DFT results

compound  symmetry  functional  remark  energy of mixing from In3Al3As5Sb and In3Al3N5Sb in the Cm structure [meV/atom]
Al3 As2 In3 N3 Sb1  Cm  GGA-PBEsol  doubtful: the cell and its end members may not have kept one structure  153.1